DFT results

Calculations on sodium lutetium chloride (Na3LuCl6) [R-3] with r2SCAN (remark: doubtful: it includes the strain energy of another functional's geometry) yield a formation energy of -2.28 eV/atom.
Calculations on ordered Ta1.5Nb0.5SnO6 [P1] with HSE06 yield a formation energy of -2.54 eV/atom.
Calculations on calcium gallium nitride (Ca4Ga2N) [I41/amd] with WC (remark: doubtful: it includes the strain energy of another functional's geometry) yield a formation energy of -0.76 eV/atom.
With r²SCAN+D4, we obtain for LuLaO2 [R-3m] a formation energy of -3.19 eV/atom.
With r2SCAN, we obtain for ordered Mg0.5Cd0.5SnO3 [R3] a formation energy of -2.00 eV/atom.
Calculations on hafnium tantalum niobium carbide (Hf2Ta3Nb2C7) [I4mm] with r²SCAN-L (remark: doubtful: it includes the strain energy of another functional's geometry) yield a formation energy of -0.81 eV/atom.
Calculations on the Co-Pd-Zn compound CoPdZn2 [P4/mmm] with PET-OMat-S (machine-learned potential) yield a formation energy of -0.26 eV/atom.
Calculations on In3PAsSb [Pm] with r²SCAN+D4 (remark: doubtful: it includes the strain energy of another functional's geometry) yield a formation energy of -0.29 eV/atom.
With PBEsol, we obtain for CaMg3Ge8O20 [Pm] a formation energy of -2.08 eV/atom.
With r2SCAN, we obtain for barium zirconium iron oxide (Ba3ZrFe2O9) [P-3m1] a formation energy of -2.65 eV/atom.
Calculations on CaMgIn [Pnma] with PET-OMat-S (machine-learned potential) yield a formation energy of -0.34 eV/atom.
With HSE06, we obtain for silver niobium oxide (AgNb3O8) [Cm] a formation energy of -2.37 eV/atom.
With WC, we obtain for the Sr-Mg-Al compound SrMgAl4 [P6/mmm] (remark: doubtful: it includes the strain energy of another functional's geometry) a formation energy of -0.15 eV/atom.
With mBEEF, we obtain for the Mg-La-Pt-Cu compound Mg4La2PtCu [Amm2] (remark: doubtful: it includes the strain energy of another functional's geometry) a formation energy of -0.50 eV/atom.
With HSE06, we obtain for thallium mercury bromide (Tl2HgBr4) [C2/m] a formation energy of -0.82 eV/atom.
Calculations on K3RbLi4Te4 [I4mm] with PBEsol yield a formation energy of -1.07 eV/atom.
Calculations on ordered Ba0.5Sr0.5Bi2S6 [C2/m] with PBEsol yield a formation energy of -0.32 eV/atom.
Calculations on Hf5Zr3N4 [Cm] with PET-OMAD-S (machine-learned potential) yield a formation energy of -1.38 eV/atom.
Calculations on niobium manganese germanide (Nb2Mn3Ge) [P63/mmc] with MACE-MPA-0 (machine-learned potential) yield a formation energy of -0.32 eV/atom.
With HSE06, we obtain for the Mg-Ni-Cu compound Mg4NiCu2 [R-3m] (remark: doubtful: it includes the strain energy of another functional's geometry) a formation energy of -0.07 eV/atom.
With PET-OMAD-S (machine-learned potential), we obtain for Sc5GeSe3S2 [Cm] a formation energy of -1.69 eV/atom.
Calculations on ordered Mg0.25Hg0.25Zn0.5Te [P3m1] with PET-OMat-S+D3(BJ) (machine-learned potential) yield a formation energy of -0.39 eV/atom.
With MACE-MPA-0 (machine-learned potential), we obtain for TiSnSi2O8 [Pmmm] a formation energy of -2.47 eV/atom.
With SevenNet-0 (machine-learned potential), we obtain for Y3As2Bi [P-3m1] a formation energy of -1.33 eV/atom.